Computed values

| Compound | Space group | Functional | Result |
|---|---|---|---|
| H2GaCl5 | P1 | rVV10 | ΔHf -0.91 eV/atom |
| YCo4Ga | F-43m | HSE | density of electronic states g(E) within roughly 0.2 eV on either side of the Fermi level 0.343 states/eV per atom; spin polarization P close to the Fermi level 17.69 %; Hill-averaged shear modulus GH 20.98 GPa; aggregate Young's modulus Y (VRH) 58.41 GPa; c11 95.11 GPa; c12 87.55 GPa |